DFT results

optB86b-vdW predicts that Ta3NbW2C3 in P3m1, trigonal has a V/N of 13.4 Å³/atom.
PBEsol+DMFT gives Ru2PtIn in I4/mmm, tetragonal a largest screened d-shell local moment in the paramagnetic phase of 0.244 Bohr magnetons, a highest instantaneous on-site magnetic moment of the d electrons of 1.590 Bohr magnetons and a mass enhancement factor of 1.283.
r2SCAN gives KMgBi in P4/nmm, tetragonal (under 4 GPa pressure) a V/N of 29.5 Å³/atom.
PBEsol+DMFT predicts that La4NiGa3 in Pmm2, orthorhombic has a largest screened d-shell local moment in the paramagnetic phase of 0.064 Bohr magnetons, a highest instantaneous on-site magnetic moment of the d electrons of 1.017 Bohr magnetons and a mass enhancement factor of 1.043.
r2SCAN gives InGaNBi in Pmn21 a calculated density of 7.601 g/cm^3, a mean nearest-neighbour (NN) spacing of 2.199 angstrom, an a-axis lattice constant of 3.858 angstrom, a lattice parameter b of 7.105 angstrom, a unit-cell edge length c of 6.496 angstrom and a mean bond length between the Bi site and its 4 nearest neighbours of 2.766 angstrom.
r2SCAN predicts that BaCa2Mg in P4/mmm has a DOS near E_F (about ±0.2 eV) of 1.248 states/eV per atom, a mean Fermi velocity ⟨v_F⟩ of 2.888 10⁵ m/s, a Drude plasma energy ħω_p averaged over directions of 3.442 eV, an intraband plasma frequency ω_p (E ∥ ab) of 3.462 eV, a bare c-axis plasma frequency ω_p,c of 3.404 eV and a ρ × λ (directional average) of 17.69 10⁻¹⁶ Ω m².
DD-PBE0 predicts that CsBaCl3 in P4/mbm, tetragonal (keeping the CsSrCl3 lattice) has a computed band gap of 8.29 eV.
r2SCAN gives CaIr2SiP in I4mm, tetragonal (keeping the CaCo2SiP lattice) a DOS near E_F (about ±0.2 eV) of 0.303 states/eV per atom, a Drude plasma energy ħω_p averaged over directions of 4.633 eV, an intraband plasma frequency ω_p (E ∥ ab) of 4.129 eV, a bare c-axis plasma frequency ω_p,c of 5.504 eV, a ρ × λ (directional average) of 15.23 10⁻¹⁶ Ω m² and a resistivity–mean free path product in the basal plane of 18.09 10⁻¹⁶ Ω m².
HISS gives Pb3ZnS4 in P4/mmm, tetragonal (keeping the Pb3SnS4 lattice) a computed band gap of 1.13 eV.
HSE12s predicts that Zr2AgZn in P4/mmm, tetragonal has a compression modulus of 103 GPa.
r2SCAN predicts that Sc3GaN4 in Cmmm, orthorhombic (-1.5% biaxial strain parallel to (010), zero out-of-plane strain) (remark: without LO-TO splitting) has an ω_max(Γ) of 708 cm^-1.
PBE0 gives Cu2CdSiSSe3 in Cm, monoclinic (-0.8% uniaxial strain parallel to [100]) (remark: without LO-TO splitting) an ω_max(Γ) of 482 cm^-1.